Computed values

L12 LuPd3 by DFT-PBEsol -> bulk modulus 158 GPa